Simulation summary

Sr2Ag3In4Sn in P-4m2, neutral strontium-on-indium antisite (site 1 of 3), 30-site supercell, all Δμ = 0 relative to the elemental phases
functional: HSE06
remark: doubtful: it includes the strain energy of another functional's geometry
defect formation energy: 0.9 eV

Pt2Pd3Zn2 in C2/m
functional: HSE06
N(E) within ~0.2 eV of E_F: 0.365 states/eV per atom